{"compound": "diamond cubic elemental silicon", "system": "Sb-vacancy complex (SbSi–VSi), charge 0, spin 1/2, about Cs symmetry, nucleus: Si with 4 Si at 2.35 to 2.36 Å, 3.83 Å from the atom with the most spin, mean of 2 alike", "method": "DFT-HSE06", "remark": "the ground state is unsure; the isotropic part lacks core polarization", "eigenvalue of A(²⁹Si) closest to zero [MHz]": -21.0, "²⁹Si hyperfine parameter A_2 (principal values ordered by magnitude) [MHz]": -21.9, "largest-magnitude principal value of the ²⁹Si hyperfine tensor [MHz]": -35.3}